LaCeS2F2 (P4mm) was studied in r²SCAN, where its hole effective mass in the ab plane equals 4.1 mₑ.
Ag2Cl6IrNa (R-3) was studied in r²SCAN, where its hole effective mass in the ab plane equals 2.6 mₑ and its hole effective mass along c equals 3.9 mₑ.
Within r2SCAN+rVV10, BaCeCs2Se4 (P2/m) is found to have an effective mass of holes at 3° to the a-axis of 0.70 mₑ, a hole effective mass along b of 1.1 mₑ and a hole effective mass at 3° from the c* axis of 1.2 mₑ.
Within r²SCAN, GeK2O6Rh2 (C2/m) is found to have an a-axis hole effective mass of 10 mₑ and a hole effective mass along b of 15 mₑ.
Within r²SCAN, Ba2O8Pt3 (R-3m) is found to have a hole effective mass in the ab plane of 2.2 mₑ and a hole effective mass along c of 1.0 mₑ.
LiMnNaO3 (C2/m) was studied in r2SCAN+U, where its hole effective mass along b equals 2.9 mₑ, its a-axis hole effective mass equals 3.1 mₑ and its hole effective mass perpendicular to the ab plane equals 39 mₑ.
Bi2Cl2STe (P3m1) was studied in r2SCAN+rVV10, where its hole effective mass in the ab plane equals 1.7 mₑ and its hole effective mass along c equals 16 mₑ.
C10H12N2O6SZn (C2/c) was studied in r2SCAN+rVV10, where its hole effective mass along c equals 2.8 mₑ, its hole effective mass perpendicular to the bc plane equals 24 mₑ and its hole effective mass along b equals 28 mₑ.
Within r2SCAN+rVV10, C7H16AgN3O4 (P-1) is found to have a hole eff. mass (12° from bc-plane normal) of 10 mₑ and a hole effective mass at 16° from the c axis of 24 mₑ.
Ba2Y2Mn4O11 (Cmmm) was studied in r2SCAN+U, where its a-axis hole effective mass equals 0.31 mₑ and its hole effective mass along c equals 2.4 mₑ.
CoF6Tc (R-3) was studied in r2SCAN+U, where its hole effective mass in the ab plane equals 6.5 mₑ and its hole effective mass along c equals 6.9 mₑ.
Within r2SCAN+rVV10, PuSc2Se6Tl3 (C2/m) is found to have a hole effective mass at 5° from the c* axis of 7.1 mₑ, a hole effective mass along b of 14 mₑ and an effective mass of holes at 5° to the a-axis of 24 mₑ.